Within r²SCAN+D3(BJ), a sheet of TaVS5 (space group Pmm2) (2 layers) (remark: doubtful) is found to have a work function φ of 5.94 eV.

Within r2SCAN, Cu2MnSn(001) (space group Cmcm, #63) (thickness t = 4.3 Å) is found to have a D(E) averaged from about 0.2 eV below to about 0.2 eV above E_F of 0.422 states/eV per atom and a maximum local spin moment of 4.116 Bohr magnetons.

Within LDA (VWN), V substituting for Cr in CrMnSb2 (space group Pnnm) (25% V) is found to have a D(E) averaged from about 0.4 eV below to about 0.4 eV above E_F of 0.758 states/eV per atom, a net spin magnetic moment per cell of 20.04 Bohr magnetons and a maximum local spin moment of 2.849 Bohr magnetons.

A sheet of NbWTe4 (space group Cm) (2 layers) was studied in r²SCAN+rVV10, where its D(E) averaged from about 0.2 eV below to about 0.2 eV above E_F equals 0.468 states/eV per atom.

PbSiGe2(11-20) (space group R3m, #160) (thickness t = 8.3 Å) was studied in PBEsol, where its work function φ equals 4.60 eV.

A substitutional P impurity at the As site in wurtzite BAs (1 out of 18) was studied in HSE06@PBE, where its calculated widest gap in the density of states around E_F equals 1.785 eV and its calculated energy gap between occupied and unoccupied states equals 1.785 eV. Experimentally, undoped BAs (zincblende, F-43m) has a band gap of 1.82 eV.

Within r2SCAN, chalcopyrite MgGeP2 is found to have an average volume per atom of 22.0 Å³/atom.

Within PBE, Mg2CdZnO4(11-20) (space group R3m, #160) (thickness t = 7.8 Å) is found to have a surface energy of 1.30 J m⁻².